Calculated properties

## molybdenum (Im-3m, No. 229), Al_Mo–S_Mo defect pair, 108 atoms in the defect-free supercell
PBEsol on rescaled r2SCAN geometries results
remark: not checked against measurements; may not be converged with the k-mesh; only an order of magnitude, with no vibrational entropy
log₁₀ K<sub>eq</sub> for the pairing reaction X + Y ⇌ XY at 100 °C (dilute limit, concentrations normalized per host atom): 1.0
log₁₀ K<sub>eq</sub> for the pairing reaction X + Y ⇌ XY at 400 °C (dilute limit, concentrations normalized per host atom): 0.8

## Ru (P63/mmc), Al-N pair (Al on Ru's site and interstitial N), 96-site supercell
PBEsol on rescaled r2SCAN geometries results
remark: not checked against measurements; the interaction reaches far, so further shells and periodic images may matter; only an order of magnitude, with no vibrational entropy
log₁₀ K<sub>eq</sub> for the pairing reaction X + Y ⇌ XY at 100 °C (dilute limit, concentrations normalized per host atom): 6.1
log₁₀ K<sub>eq</sub> for the pairing reaction X + Y ⇌ XY at 400 °C (dilute limit, concentrations normalized per host atom): 3.8

## copper (Fm-3m, No. 225), Ir_Cu-C_i pair, 108 atoms in the defect-free supercell
PBEsol on rescaled r2SCAN geometries results
remark: not checked against measurements; only an order of magnitude, with no vibrational entropy
log₁₀ K<sub>eq</sub> for the pairing reaction X + Y ⇌ XY at 100 °C (dilute limit, concentrations normalized per host atom): 7.5
log₁₀ K<sub>eq</sub> for the pairing reaction X + Y ⇌ XY at 400 °C (dilute limit, concentrations normalized per host atom): 4.5

## iridium (Fm-3m, No. 225), Al-F complex (substitutional Al and off-center substitutional F on two Ir sites), 108 atoms in the defect-free supercell
DFT-r2SCAN results
remark: not checked against measurements; may include binding to the vacancy beside F; only an order of magnitude, with no vibrational entropy
log₁₀ K<sub>eq</sub> for the pairing reaction X + Y ⇌ XY at 100 °C (dilute limit, concentrations normalized per host atom): 14.1
log₁₀ K<sub>eq</sub> for the pairing reaction X + Y ⇌ XY at 400 °C (dilute limit, concentrations normalized per host atom): 8.0